Simulation summary

We ran DFT-r2SCAN on BaCrS3 [P6_3/mmc] and found that its quadrupole coupling size (Cr) is 8.93 MHz, its highest NQR line (Cr) is 4.86 MHz, its field gradient Vzz (S) is -6.98 ×10²¹ V/m², its field gradient's asymmetry (S) is 0.38, its quadrupole coupling size (S) is 11.7 MHz and its highest NQR line (S) is 6.00 MHz.
When Hf2FePt [P4/mmm] is calculated with DFT-r2SCAN, the nearest neighbours (Hf–Fe) is 2.77 Å and the nearest neighbours (Hf–Pt) is 2.85 Å.
We ran r2SCAN+rVV10 on the Mössbauer hyperfine parameters of 155Gd in LiPbGdSe3 [C2/m] and found that its isomer shift against a source in SmPd3 (Gd) is 0.51 mm/s, its quadrupole coupling (Gd) is 0.49 mm/s, its field gradient Vzz (Gd) is 1.11 ×10²¹ V/m² and its field gradient's asymmetry (Gd) is 0.31.
When Hf2TiRh5 [Pbam] is calculated with DFT-r2SCAN, the unscreened plasma energy of free electrons is 3.09 eV, the least unscreened plasma energy over polarisations is 2.94 eV, the lowest plasmon is 10.59 eV, the sunlight absorbed by an opaque piece is 44 %, the daylight through a 10 nm film is 21 % and the width of hyperbolic range is 0.00 eV.
We ran DFT-r2SCAN on Cu5O4(AsO4)2 [P-1] and found that its formation energy is -0.83 eV/atom.
We ran r2SCAN+rVV10 on K2GaCl4F [P4/mmm] and found that its mean Bader basin volume (K) is 20.0 Å³, its mean Bader basin volume (Ga) is 8.2 Å³, its mean Bader basin volume (Cl) is 30.5 Å³ and its mean Bader basin volume (F) is 13.7 Å³.
When Ca2MgFe(CO3)4 [P-1] is calculated with r2SCAN+U, the bulk over shear modulus is 2.83, the longitudinal sound speed is 6.92 km/s, the transverse sound speed is 3.39 km/s, the mean sound speed is 3.81 km/s, the Debye temperature is 513 K and the minimum lattice thermal conductivity is 1.6 W/(m K).
When Y10Al3Sb3 [P-62m] is calculated with DFT-r2SCAN, the elastic constant (C11) is 137 GPa, the elastic constant (C12) is 39.5 GPa, the elastic constant (C13) is 30.1 GPa, the elastic constant (C33) is 105 GPa and the elastic constant (C44) is 43.2 GPa.
We ran DFT-r2SCAN on La4Ce3AcN8 [R-3m] and found that its mean Bader basin volume (La) is 20.2 Å³, its mean Bader basin volume (Ce) is 18.5 Å³, its mean Bader basin volume (Ac) is 21.8 Å³ and its mean Bader basin volume (N) is 16.3 Å³.
When C16H19BrFeO3 [P21] is calculated with DFT-HSE06, the theoretical band gap is 4.97 eV.
We ran DFT-r2SCAN on Sr2Au7Sn [P-4m2] and found that its unscreened plasma energy of free electrons is 4.34 eV, its least unscreened plasma energy over polarisations is 3.39 eV, its plasmonic quality −ε1/ε2 at 633 nm is 0.59, its sunlight absorbed by an opaque piece is 34 %, its daylight through a 10 nm film is 40 % and its width of hyperbolic range is 0.00 eV.
We ran r2SCAN+rVV10 on Rb2LiNbS4 [Fddd] and found that its mean Bader basin volume (Rb) is 29.9 Å³, its mean Bader basin volume (Li) is 3.3 Å³, its mean Bader basin volume (Nb) is 14.3 Å³ and its mean Bader basin volume (S) is 37.6 Å³.